Simulation summary

SbEt3 adsorbed on α-cristobalite SiO2(101) with 4.9 single silanols per nm² (not dissociated, surface concentration 0.61E14 cm-2) was studied in rev-vdW-DF2//r²SCAN+rVV10 (remark: the same calculation in r2SCAN+rVV10 missed its lab check), where its E_ads (negative for stable adsorption) equals -0.59 eV.
Within RPBE//r²SCAN+rVV10, the reaction Hf* + 4 CH3SH(g) → Hf vacancy holding 4 H + Hf(SCH3)4(g) at a top Hf atom (originally bonded to 6 O) on unmodified (-111) face of monoclinic-phase HfO2 (1.31 nm² surface cell) (remark: r2SCAN+rVV10 missed its lab check on which materials etch; the last uptake includes an O atom's return to its site) is found to have an overall reaction energy, normalized per atom removed of 1.24 eV.
A Si atom (bonded to 3 O at 1.61 to 1.63 Å and 1 Ge at 2.40 Å; 0.8 Å into the amorphous SiO2 from the interface) in a stack of SiO2/Si0.25Ge0.75(001) stack (unstrained substrate) was studied in HSE06 ΔSCF (remark: atoms' shifts narrowly missed their lab check; one small model of the interface; the alloy is an ordered stand-in; the frozen core made Si's shifts 12% too large in test molecules; includes this model's interface dipole), where its ΔE_B(Si 2p) referenced to the average line position inside the Si0.25Ge0.75 equals 2.65 eV.
Within r²SCAN-D4/SMD//B3LYP-D4, the aqueous Ge(OH)3-F + H3PO4 reaction (Ge-F cleavage) (3 additional explicit water molecules, 1 M etchant, associative mechanism) (remark: this method missed its lab check; the change with temperature is unreliable) is found to have a log10 of the Eyring rate constant per bond (s⁻¹) at 80 °C and 1 M etchant of 7.2 and a log10 of the Eyring rate constant per bond (s⁻¹) at 160 °C and 1 M etchant of 6.1.
a homonuclear pair of neutral argon atoms in isolation (lowest electronic state found, relative to the separated-atom limit) was studied in scalar-relativistic MP2 (remark: the same calculation in r2SCAN missed its lab check on noble gases' repulsion below 80 eV), where its interatomic potential at 3.25 Å equals 0.012 eV.
a single gas-phase pair of neutral F and Sr atoms (lowest electronic state found, relative to the separated-atom limit) was studied in scalar-relativistic LDA (remark: not checked against measurements), where its interatomic potential at 0.45 Å equals 956.1 eV, its interatomic potential at 0.5 Å equals 713.8 eV, its interatomic potential at 0.6 Å equals 414.4 eV, its interatomic potential at 0.7 Å equals 240.2 eV, its interatomic potential at 0.8 Å equals 138.7 eV and its interatomic potential at 0.9 Å equals 80.79 eV.
The reaction Zn(Me2amd)2* → Zn vacancy + Zn(Me2amd)2(g) (Me2amd = N,N'-dimethylacetamidinate) at a top Zn atom (originally bonded to 5 F) on ZnF2 (110) (1.65 nm² surface cell) was studied in rev-vdW-DF2//r²SCAN+rVV10 (remark: not checked against measurements; a state may be metastable), where its energy required for desorption of the etch product equals 3.23 eV.
Mo/1H-WS2 monolayer with one upper-face S monovacancy (one Mo atom, no substrate) was studied in r²SCAN+rVV10 (remark: this method missed its lab check), where its binding energy at the global-minimum site with respect to the free atom, positive if bound equals 3.53 eV, its E_TS − E_free atom for penetration through the sheet equals 1.34 eV, its E_f at the lowest-energy site (μ_Mo = bulk Mo) equals 2.46 eV, its energy relative to bulk Mo at the transition state for passing through equals 7.34 eV, its most favorable site energy, adatom on the perfect sheet as reference equals -2.72 eV and its ΔE_TS for passing through the sheet (ref. adatom on pristine sheet) equals 2.15 eV.
(Al, F)-codoped Pbcn HfO2 with 6.25% of the cations replaced by Al and 3.12% of the anions by F (fully relaxed, single Hf30Al2O62F2 SQS) was studied in PBEsol (remark: not checked against measurements), where its minimum pseudocubic lattice parameter equals 4.882 angstrom, its median of the three pseudocubic lattice parameters equals 5.171 angstrom and its length of the longest pseudocubic cell edge equals 5.686 angstrom.
An O atom (bonded to 4 Zn at 1.91 to 1.97 Å) in amorphous In-Ga-Zn oxide (In:Ga:Zn = 4:2:3) (defect-free, quenched sample 2) was studied in r²SCAN with semicore states (remark: such values missed their lab check; a learned potential made the glass), where its C_Q(¹⁷O) equals -1.75 MHz.
Within LAK on r²SCAN geometries, an O atom (bonded to 4 Ga at 1.83 to 2.24 Å) in amorphous Ga2O3 (defect-free, quenched sample 3) (remark: such values missed their lab check; a learned potential made the glass) is found to have a C_Q(¹⁷O) of -3.99 MHz.
Within HSE06 (partly with r²SCAN force constants) + T-matrix and Boltzmann transport, a substitutional Si impurity at the Al site (Si_Al) in α-Al2O3 (space group #167) (charge state -1, free-carrier scattering neglected, defect concentration 1 × 10²⁰ cm⁻³, directionally averaged) (remark: the same calculation in r2SCAN missed its lab check on dopants that give free carriers; the defect's scattering is probably a little low) is found to have a phonon thermal conductivity degradation (T = 300 K) of 27 % and a Δ(1/κ) at 300 K of 10 m K/kW.
an isolated Co adatom on Ta(110) with 25% Al in the top layer was studied in transition-state theory on r²SCAN+rVV10 (remark: not checked against measurements; the added element's arrangement is assumed), where its hop frequency per pathway in the easiest direction at 25 °C equals 0.015 s⁻¹, its hop frequency per pathway in the easiest direction at 100 °C equals 13 s⁻¹, its hop frequency per pathway in the easiest direction at 250 °C equals 29000 s⁻¹ and its hop frequency per pathway in the easiest direction at 400 °C equals 2e+06 s⁻¹.
the reaction SiHCl* → SiCl* + H* on Si-terminated tetragonal WSi2(112) was studied in optB88-vdW//rev-vdW-DF2 (remark: not checked against measurements), where its reaction energy at infinite separation of the adsorbed species equals -0.15 eV.
Within transition-state theory on HSE06-D3(BJ)//r²SCAN+rVV10, the etch step (*Ge)2GeF2 + HF(g) → (*Ge)GeF3 + *GeH (HF breaking the Ge-Ge back bond; once the site has reacted with 1 F2) on Ge(100)-(2×1), with one F on each dimer atom (1.28 nm² cell) (remark: r2SCAN+rVV10 missed its lab check on barriers) is found to have a log base 10 of the number of barrier crossings per second per open site from the gas at 25 °C and 1 Torr of -20.3, a log base 10 of the number of barrier crossings per second per open site from the gas at 250 °C and 1 Torr of -10.1, a log base 10 of the number of barrier crossings per second per open site from the gas at 600 °C and 1 Torr of -4.6, a log10 of the rate constant in s⁻¹ for passage from the adsorbed state through the TS at 25 °C of -17.2, a log10 of the rate constant in s⁻¹ for passage from the adsorbed state through the TS at 250 °C of -4.1 and a log10 of the rate constant in s⁻¹ for passage from the adsorbed state through the TS at 600 °C of 2.8.
A surface Ga atom (bonded to 3 O, and to N of the adsorbate; 1.0 Å below the adsorbate-free surface's top heavy atom) beside reacted Zr(NMe2)4 (turned into C8H25N4Zr (with H from the slab, on Ga and O)) on amorphous InGaZnO4 with a surface OH density of 6.9 nm⁻² (adsorption density 0.86 nm⁻²) was studied in PBEsol ΔSCF on r²SCAN+rVV10 geometries (remark: its lab check passed, but had no case like this; one small patch, and a learned potential made the glass; the surface is metastable, as it has a lower form; its calibration, in a metal, may not carry over; other products may be lower), where its Ga 2p3/2 BE (vs. E_vac of the adsorbate-free surface, one-point calibration to experiment) equals 1121.68 eV.
Within transition-state theory on rev-vdW-DF2//r²SCAN+rVV10, the reaction HfCl4 → HfCl3* + Cl* at a full inhibitor layer of butylphosphonic acid (bound by BuPO3H2 → PC4H10O3* + H*; 3.8 per nm²), less one molecule per cell, on bare C54-TiSi2(001) (1.57 nm² cell, gas at 10 Pa) (remark: not checked against measurements; an unconfirmed saddle; other bonds change too; the slab has a lower form; with estimated vibrations) is found to have an Arrhenius activation energy at 250 °C, relative to the adsorbed state of 0.30 eV, a log10[k(250 °C)/s⁻¹] for the adsorbed precursor state reacting of 10.2, a log10(k_rev/s⁻¹) at 250 °C of 12.3 and a log10(forward TOF / s⁻¹) at 250 °C, without the back reaction of 4.1.
Within CCSD(T)//ωB97X-D3(BJ), the electron-induced dipolar dissociation of gaseous GeO(OH) into GeO⁺ and OH⁻ (remark: not checked against measurements) is found to have a thermodynamic threshold energy at 0 K of 10.82 eV.
A freestanding 1.18-nm-thick (111)-oriented thin film of Al3Sc (space group #221) (thickness: 5 atomic layers, adsorbate: Cl (ordered, top side only), coverage: 3.5 atoms/nm²) was studied in PBEsol on rescaled r²SCAN geometries (remark: this method missed its lab check on elements' work functions), where its (Φ_top + Φ_bottom)/2 equals 4.41 eV.
Within rev-vdW-DF2//PBE0-D3(BJ), the gas-phase reaction Co(acac)2 → Co(acac)(CH3) + CH3C(O)CHCO (acac: acetylacetonate) (remark: the same calculation in ωB97M-V missed its lab check on main-group barriers; the saddle lies below the separated products; a bond opens before this saddle, over an unknown barrier) is found to have an activation enthalpy at 298 K (one step) of 209.7 kJ/mol.
Within r²SCAN+rVV10, SiCl4 adsorbed on Ru(0001), with a quarter layer of O in hcp hollows (2×2) (coverage 0.99 per nm², reacted: split into SiCl2 (on O and Ru) and 2 × Cl (on Ru), 2 Si-Cl bonds opened) (remark: not checked against measurements; other products may be lower) is found to have an energy change on reactive adsorption of the gas-phase molecule (negative if exothermic) of -2.98 eV.
Within r2SCAN, a substitutional Pb impurity at the Zn site (Pb_Zn) in zincite (OZn) (charge +2, atom: Zn with 4 O at 1.93 to 2.07 Å, 3.3 Å from the defect) is found to have a ground-state Bader charge of Zn of 1.28 e and a Zn Bader charge variation ΔQ with respect to the perfect lattice of 0.01 e.
Within r²SCAN-D4//ωB97X-D3(BJ), electron-impact ion-pair formation from gas-phase ZnH2 giving ZnH⁺ and H⁻ (remark: not checked against measurements) is found to have a thermodynamic threshold energy at 0 K of 10.70 eV.
Within r²SCAN on HSE06 geometries, a vacancy of N in BN (space group F-43m) (charge 0, spin 1/2, about D2d symmetry, nucleus: B with 4 N at 1.56 Å, 2.52 Å from the atom with the most spin, mean of 8 alike) is found to have an e²qQ/h for ¹¹B of 0.06 MHz and an atomic spin population (Voronoi partitioning) of 0.008 electrons.
the reaction WF2(OH)(g) + e⁻ → WF2⁻(g) + OH(g) was studied in CCSD(T)//ωB97X-D3(BJ) (remark: not checked against measurements; a ground state's spin is unsure), where its thermodynamic threshold energy at 0 K equals 3.22 eV.
Within LDA, Si-substituted Hf0.5Zr0.5O2 (monoclinic, P21/c) with a Si cation fraction of 9.38% (fully relaxed, single Zr15Hf14Si3O64 SQS) (remark: the monoclinic phase is strongly distorted) is found to have a mean strain-clamped static permittivity, electronic plus ionic of 18.8, a lowest principal clamped static permittivity ε^S of 16.4, an intermediate principal static dielectric constant (strain-clamped) of 18.9 and a highest principal static k value at fixed strain of 21.3.
sphalerite-structure AlN:Dy (33.3 at.% of cations) (fully relaxed, single Al32Dy16N48 SQS) was studied in r²SCAN+rVV10 (remark: not checked against measurements), where its ΔE vs. wurtzite (B4) equals 91.7 meV per formula unit.
An In atom (bonded to 6 O; 3.00 Å from the defect) at an O vacancy holding one H (charge -1; as H on metal; the missing O was bonded to 3 In; nearest metals In at 1.5 Å, In at 2.1 Å, In at 2.4 Å, Zn at 2.4 Å and In at 3.6 Å) in amorphous indium zinc oxide with an atomic In:Zn ratio of 2:1 was studied in r2SCAN (remark: not checked against measurements; a learned potential made the glass; it may ionize in a larger cell; metals trap two of the electrons, and in HSE06 such forms are almost never as stable as charge +1; includes a lasting rearrangement of the glass; without the cell's charged background, about 0.2 eV higher per unit of positive charge; with the core hole its sign may differ), where its initial-state In 1s core-level binding energy shift relative to the In average in the defect-free film equals 0.03 eV and its initial-state chemical shift of the In 1s XPS binding energy from the same atom's defect-free value equals -0.08 eV.
An O atom (in HO2; bonded to O, and to Ti of the surface) of reacted O2 (turned into HO2 (with H from the slab, on Ti)) on (111)-oriented TiN with O on every N site of the next growth layer and H attached to one of every three such O atoms (adsorption density 1.08 nm⁻²) was studied in r²SCAN ΔSCF on r²SCAN+rVV10 geometries (remark: its lab check passed, but had no case like this; an idealized termination; other products may be lower), where its O 1s core-level binding energy relative to E_F (calibrated against one experimental peak) equals 531.79 eV.
the gas-phase dissociative electron attachment e⁻ + Mg(OAc)2 → Mg(OAc) + OAc⁻ was studied in PBE0-D3(BJ)//ωB97X-D3(BJ) (remark: not checked against measurements), where its thermodynamic threshold energy at 0 K equals 2.26 eV.
one extra Zn atom in carbon-doped silicon oxide (SiCOH) with a 1:3 methyl-to-Si ratio (charge state +2, E_F at midgap, averaged over the lowest-energy site of each cell) was studied in HSE06 on r²SCAN geometries (remark: not checked against measurements; the glass is a bond-switching model), where its formation energy with μ_Zn set to the energy of an isolated Zn atom equals 1.78 eV.
Within ωB97M-V/SMD//B3LYP-D4, the aqueous cleavage of the Si-O bond of Si(NH2)2(OH)-OSiH3 (a cluster model of silicon oxynitride) by water (3 further explicit waters, in pure water, an alternative to the lowest path found, associative path) (remark: this method missed its lab check) is found to have an effective activation Gibbs energy at 25 °C (maximum rise above the lowest preceding minimum, reactants included) of 69.8 kJ/mol.